| crystal | symmetry | case | method | result |
|---|---|---|---|---|
| terbium(III) sulfide | Pnma | at 600 K | r2SCAN meta-GGA | v_median of heat carriers along the axis of largest κ 1.7 km s⁻¹; median lifetime of the phonons responsible for heat conduction along the easiest heat-flow direction 3.3 ps |
| silver(III) oxide | Fdd2 | at 300 K | r2SCAN meta-GGA | median vg (heat carriers, lowest-κ direction) 1.5 km s⁻¹; median phonon scattering time for heat-carrying modes in the direction of poorest heat conduction 33 ps |